Q: What does r²SCAN+rVV10 give for a free-standing HfO2 slab (parent phase: polar orthorhombic Pca21, orientation: (100), cation layers: 6) (polar axis along c, 2 O replaced by NH on each surface per 25 Å² cell) (remark: not checked against measurements; the bare film is only metastable)?
A: The energy change from the bare film (per O replaced by NH, taking up NH3 and giving off H2O, negative if favorable) is 1.066 eV.

Q: What does HSE06-D3(BJ)//r²SCAN+rVV10 with a ωB97M-V cluster correction give for the reaction Si-H* + GaEt3 → Si-Et* + GaHEt2 (ligand's swap with surface hydrogen) on Si(100)-2×1 slab with the dangling bond of every dimer atom saturated by one H (periodic cell with a 1.18 nm² cross section) (remark: not checked against measurements)?
A: The activation barrier (from the adsorbed state) is 1.24 eV, the transition-state energy (relative to the separated reactants) is 0.55 eV, the reverse barrier (from the adsorbed products) is 1.31 eV and the overall barrier (largest rise from any state to a later one, desorption included) is 1.24 eV.

Q: What does r²SCAN on HSE06 geometries give for the Os_Ga defect in beta-Ga2O3 (q = +2, S = 3/2, 6-fold coordinated Ga site with a mean O–Ga distance of 2.00 Å, approximate Cs symmetry)?
A: The net spin on all the Ga atoms is 0.08 electrons, the net spin on all the O atoms is 0.93 electrons and the net spin on all the Os atoms is 1.99 electrons.

Task: estimate the HSE06 on r²SCAN geometries result for an In atom (bonded to 5 O; to 6 O without the defect; 2.25 Å from the defect) at an O vacancy (charge +2; the missing O was bonded to 3 In; nearest metals In at 2.3 Å, In at 2.3 Å, In at 2.6 Å, In at 3.0 Å and In at 3.5 Å) in amorphous In2O3 (remark: such values missed their lab check, which had only other elements; a learned potential made the glass; includes a lasting rearrangement of the glass).
Answer: quadrupole coupling C_Q of ¹¹⁵In 330 MHz